Calculated properties

* Be2PI in I-42d: DFT (r2SCAN) bulk modulus B0 54 GPa
* gold aluminum silicide AuAlSi in F-43m: DFT (r2SCAN) calculated density 7.89 g cm⁻³, cohesive energy of the solid 4.02 eV per atom, electronic density of states at the Fermi level N(EF) 0.20 per eV per atom